[HSE06] YZr4O9 (P1), under 5 GPa pressure: atomic volume = 11.8 Å^3/atom